Computed values

formula, space group, theory, remark, formation energy [eV per atom]
Ir3Ag2Cu2, I4mm, SevenNet-0 (machine-learned potential), -, 0.21
LiZn2GaS4, I-42m, r2SCAN, -, -1.09
YLiO2, P6_3/mmc, LDA, -, -3.13
LaMnSb2, P4/nmm, HSE06, doubtful: it includes the strain energy of another functional's geometry, -0.81
Ba2SnTiO6, Fm-3m, PBEsol, -, -2.75
Ti2FeIr2PdTl2, P-4m2, PET-OMat-S (machine-learned potential), -, -0.16
KNp2Se6, Immm, LDA, doubtful: it includes the strain energy of another functional's geometry, -0.88
SrPdNi4, P-6m2, r2SCAN, -, -0.06
ZrMoS2Te2, P-6m2, rev-vdW-DF2, -, -0.90
LaCuGe, P6_3/mmc, MACE-MPA-0 (machine-learned potential), -, -0.68
Sr5Mn5O13, P4/m, r2SCAN+rVV10, not the ground state; doubtful: it includes the strain energy of another functional's geometry, -2.70
Y3GaAl3P7, R3m, PBEsol, -, -0.65
HfAuCuIn, F-43m, HSE06, -, -0.32
ordered Mg1.5Cd0.5SnO3, P4mm, rev-vdW-DF2, -, -1.79
TaWCo3Cu, R3m, r2SCAN, -, 0.03
AgInP2SeS5, P1, PET-MAD-S 1.6+D3(BJ) (machine-learned potential), -, -0.48